DFT results

Formula, Space group, System, Functional, Remark, Formation enthalpy [eV atom⁻¹]
MoPtSi, Cmmm, -, r2SCAN meta-GGA, -, -0.2
CuBiO2, P63/mmc, -, DFT (PBEsol), -, -0.9
tetragonal CoGa3Ni12, P4/mmm, -, DFT (PBEsol), -, -0.2
triclinic C20H8Cl2Mn2O8S2, P-1, -, DFT-LDA, -, -0.4
orthorhombic Ge2PdPtV2, Pmc2_1, -, DFT (PBEsol), not the ground state, -0.4
orthorhombic Pb2U, Cmmm, -, DFT (PBEsol), -, 0.3
AgCu4In3, P3m1, -, TM, doubtful: it includes the strain energy of another functional's geometry, 0.2
BiO2, P42/mnm, started as rutile, MACE-MPA-0 (machine-learned potential), -, -1.2
MgLa2FeO6, C2/m, -, DFT (PBEsol), -, -2.8
NiAs-type CrTe, P63/mmc, -, RPA@PBEsol, doubtful: it includes the strain energy of another functional's geometry, -0.1
monoclinic GeO8Sn2Zn2, C2/m, -, DFT (PBEsol), -, -1.6
TaTe2, Pa-3, -, optB88-vdW, -, 0.1